DFT results

crystal & space group & system & functional & calculated Eg [eV] \\
\hline
RbIn4I5 & I4/m & (110) surface, 7.7 Å film & DFT-LDA & 2.16 \\